DFT results

Ga₃N₂P (Cmc2₁)
functional: r2SCAN
remark: doubtful: it includes the strain energy of another functional's geometry
energy of mixing from GaP and GaN in the P3m1 structure: 136.0 meV/atom